First-principles data

At the r2SCAN and r2SCAN+rVV10 level, tetragonal SrSe₂ (space group I4/mcm) shows a highest polar LO phonon frequency of 183 cm-1.
According to DFT (r2SCAN), orthorhombic Y₂Ni₂Sn (space group Immm) has a dimensionless electron–phonon coupling (EPC) strength λ of 0.41, a percentage of the electron-phonon coupling constant λ from the three lowest branches of 42 %, a superconducting Tc of 0.26 K, an anisotropic superconducting transition temperature of 0.39 K, a critical temperature Tc estimated with McMillan's equation of 0.30 K and an Allen–Dynes Tc of 0.31 K.